| crystal | symmetry | case | method | remark | result |
|---|---|---|---|---|---|
| TaN | P-6m2 | dissolved K, rich limits set by the pure elements or spontaneous vacancies, ignoring other compounds | PBEsol on r2SCAN geometries | the same calculation in r2SCAN missed its lab check; a structure wasn't relaxed in its final electronic state; this route is in doubt | equilibrium activation energy for diffusion by the Ta vacancy mechanism, relative to its most stable site (Ta-rich limit) 6.44 eV; activation energy for Ta-vacancy-mediated diffusion at equilibrium under N-rich conditions, referenced to the most stable site 3.77 eV |
| Ta2C | P-3m1 | dissolved Na, rich limits set by the pure elements or spontaneous vacancies, ignoring other compounds | optB86b-vdW on r2SCAN geometries | the same calculation in r2SCAN missed its lab check | equilibrium activation energy for diffusion by the Ta vacancy mechanism, relative to its most stable site (Ta-rich limit) 8.05 eV; activation energy for Ta-vacancy-mediated diffusion at equilibrium under C-rich conditions, referenced to the most stable site 7.06 eV |
| TaSi2 | P6222, #180 | palladium impurity atoms dissolved, chemical-potential range limited by precipitation of the pure elements or by vacancies forming spontaneously, without other compounds as competing phases | PBEsol on r2SCAN geometries | the same calculation in r2SCAN missed its lab check; this route is in doubt | equilibrium activation energy for diffusion by the Ta vacancy mechanism, relative to its most stable site (Ta-rich limit) 10.47 eV; activation energy for Ta-vacancy-mediated diffusion at equilibrium under Si-rich conditions, referenced to the most stable site 6.81 eV |
| TaC | Fm-3m, #225 | tin impurity atoms dissolved, chemical-potential range limited by precipitation of the pure elements or by vacancies forming spontaneously, without other compounds as competing phases | PBEsol on r2SCAN geometries | the same calculation in r2SCAN missed its lab check | equilibrium activation energy for diffusion by the Ta vacancy mechanism, relative to its most stable site (Ta-rich limit) 8.54 eV; activation energy for C-vacancy-mediated diffusion at equilibrium under Ta-rich conditions, referenced to the most stable site 6.25 eV; activation energy for Ta-vacancy-mediated diffusion at equilibrium under C-rich conditions, referenced to the most stable site 8.11 eV; equilibrium activation energy for diffusion by the C vacancy mechanism, relative to its most stable site (C-rich limit) 7.54 eV |